Calculated properties

Crystal	Symmetry	Theory	Mean Bader charge (K) [e]	Mean Bader charge (La) [e]	Mean Bader charge (Sn) [e]	Mean Bader charge (Se) [e]
KLaSnSe4	P2_1, no. 4	r2SCAN+rVV10	0.84	1.87	1.22	-0.98